DFT results

## iridium(IV) sulfide (P42/mnm)
PBEsol results
ΔH_f: -0.3 eV per atom
lab value: IrS2 (Pnma): formation enthalpy = -138 kJ/mol

## Lu2Br5 (P21/m), under uniaxial strain of +1.5% in the [010] direction
r²SCAN+D3(BJ) results
E_strained − E_unstrained: 1.305 meV per atom
σ_uniaxial (tensile > 0): 0.932 GPa

## Pt5Si2 (C2/c)
r²SCAN results
mean atomic volume: 15 Å3/atom

## Nb2MoO8 (Cmm2), pressurized to 7.5 GPa
r²SCAN results
mean atomic volume: 13 Å3/atom

## ScPtCuSn (F-43m)
PET-OMat-S (machine-learned potential) results
ΔH_f: -0.7 eV per atom

## FrRbK2Cl4 (P2/m)
SCAN+rVV10 results
mean atomic volume: 35 Å3/atom

## Ir6CoNi (C2/m), spins parallel
LDA results
net spin moment: 0.0 μB per atom

## Zr2Ni12Si7 (P-3), -3.6% biaxial (11-20) strain at constant perpendicular cell length
PBEsol results
D(E) averaged from about 0.4 eV below to about 0.4 eV above E_F: 0.477 states/eV per atom
E_strained − E_unstrained: 47.50 meV per atom
average of the two in-plane principal stresses (tension taken as positive): -19.03 GPa